We ran MS2 on a neutral Ti-site vacancy (site 1 of 2) in trigonal BaSr$_{2}$Ti$_{3}$O$_{9}$ (space group P$\bar{3}$m1, No. 164) (30-atom supercell) and found that its net μ$_{spin}$ per cell is 4 μ_B and its largest local magnetic moment (spin contribution) is 0.558 μ_B. We ran DFT-PBE on the orthorhombic In$_{2}$NAs (100) surface (space group Pmn2$_{1}$, No. 31) (slab thickness = 5.8 Å) and found that its EA is 4.52 eV. When the orthorhombic niobia (010) surface (space group Pmmn, No. 59) (slab thickness = 12.9 Å) is calculated with DFT (r2SCAN), the specific surface energy is 0.80 J/m². We ran PET-OMat-S (machine-learned potential) on the trigonal niobium subcarbide (10$\bar{1}$0) surface (space group P$\bar{3}$m1, No. 164) (slab thickness = 10.9 Å) and found that its specific surface energy is 2.76 J/m².